Calculated properties

Calculations on an O atom (bonded to 1 In, 1 Ga and 1 Zn; 3.97 Å from the defect) at an O vacancy holding one H (charge +1; as H on metal; the missing O was bonded to 2 In, 1 Ga and 1 Zn; nearest metals In at 2.0 Å, Zn at 2.1 Å, Ga at 2.2 Å, In at 2.8 Å and Zn at 3.2 Å) in InGaZnO4 with an amorphous structure with r2SCAN (remark: such values missed their lab check; a learned potential made the glass) yield a ¹⁷O quadrupole coupling constant (C_Q) of 4.28 MHz and an electric-field-gradient (EFG) asymmetry η of 0.76.